We ran hybrid DFT (HSE06) on cubic Na4Br3Cl [Pm-3m, no. 221] (remark: doubtful: it includes the strain energy of another functional's geometry) and found that its ΔE_mix vs. Fm-3m NaBr and Fm-3m NaCl is 8.249 meV atom⁻¹.